Computed values

RhFr$_3$H$_6$ (space group #225)
functional: r2SCAN
average volume per atom: 20.1 Å³/atom

CrAuSe$_4$ (space group #10)
functional: r2SCAN
elastic constant C$_{44}$: 33.2 GPa
elastic constant C$_{55}$: 27.7 GPa
elastic constant C$_{66}$: 33.1 GPa
elastic constant C$_{15}$: 3.5 GPa
elastic constant C$_{25}$: -17.8 GPa
elastic constant C$_{35}$: -5.8 GPa